Within r²SCAN+rVV10, an Al atom (bonded to 3 Cl, and to O of the surface) of intact adsorbed AlCl3 on O-terminated TiN(111) (1 ML of O on the sites of the next N layer, with H on one third of the O atoms) (surface coverage 1.08 nm⁻²) (remark: an idealized termination) is found to have a bond distance R(Al–Cl) of 2.15 Å, an Al–O(surf) bond length of 1.81 Å and a height along the surface normal, measured from the adsorbate-free slab's topmost heavy atom of 1.9 Å.

An Al atom (in AlCl2; bonded to 2 Cl, and to Si of the surface) of the adsorbed product of the step Si-H* + AlCl3 → Si-AlCl2* + HCl on Si(100)-(2×1), with one H on each dimer atom (coverage 0.85 per nm²) was studied in r²SCAN+rVV10 (remark: the product may have lower forms), where its bond distance R(Al–Cl) equals 2.09 Å, its Al–Si(surf) bond length equals 2.41 Å and its height along the surface normal, measured from the adsorbate-free slab's topmost heavy atom equals 2.2 Å.

An Al atom (bonded to Cl, and to 3 Cu of the surface) of intact adsorbed AlCl on bare Cu(111) surface (surface coverage 1.14 nm⁻²) was studied in r²SCAN+rVV10, where its bond distance R(Al–Cl) equals 2.08 Å, its shortest Al(adsorbate)–Cu(surface) bond length equals 2.39 Å, its longest Al–Cu bond length to the surface equals 2.40 Å and its height along the surface normal, measured from the adsorbate-free slab's topmost heavy atom equals 1.9 Å.